[DFT-PBEsol] Sc4S [R-3m]: lowest optical phonon frequency at Γ (imaginary shown as negative) = 80.74 cm-1
[r2SCAN+D3(BJ)] VAlO3 [P21/m], (100) surface plane, film 19.6 angstroms in thickness (remark: not the ground state): ionisation energy = 4.99 eV
[HLE17] BaHOBr [Pnma], (010) surface plane, film 4.3 angstroms in thickness: ionisation energy = 7.82 eV
[DFT-HSE06] braggite PdPt3S4, Cl_{S} center, on 1 of 16 sublattice sites (remark: doubtful: it includes the strain energy of another functional's geometry): substitution energy = 1.78 eV
[DFT-PBEsol] Ir8Pd [I4/mmm]: density of states within about 0.2 eV of the Fermi energy = 1.034 states/eV per atom, Voigt–Reuss–Hill shear modulus = 207.6 GPa, Hill-averaged Young's modulus = 523.3 GPa, elastic stiffness constant C11 = 654.7 GPa, elastic stiffness constant C12 = 183.5 GPa, elastic stiffness constant C13 = 251.8 GPa
[rev-vdW-DF2] HfTiSnS6 [Cm]: harmonic mean of the directional hole effective masses = 0.747 m0, median optical transition energy = 3.202 eV, energy relative to the composition-weighted average of HfSn2S6 and HfTi2S6 in their C2/m forms = 18.21 meV/atom
[DFT-PBEsol] AgNbSe3 [Cmcm], (100) surface, 6.9 Å film: specific surface energy = 0.72 J/m2
[DFT-PBEsol] VPd2NiGe2 [P-4m2]: unit-cell edge length a = 3.573 angstrom, unit-cell parameter c = 6.646 angstrom, density = 9.155 g/cm^3, mean nearest-neighbour (NN) spacing = 2.478 angstrom, minimum nearest-neighbour distance = 2.469 angstrom
[HISS] MgMoO4 [C2/c], 2D form, 1L: E_vac − E_CBM = 4.30 eV
[DFT-HSE06] CoTiRhSe4 [Cm], (010) surface plane, film 7.0 angstroms in thickness (remark: doubtful: it includes the strain energy of another functional's geometry): specific surface energy = 0.67 J/m2
[DFT-HSE06] Mg2CuNiGe2 [Ibam]: calculated energy band gap = 0.00 eV
[r2SCAN+rVV10] Mo4S5Se2Te, Sb_{Se} center (site 2 of 2) in a sheet, on 1 of 8 sublattice sites (remark: doubtful): E_vac − E_CBM = 5.11 eV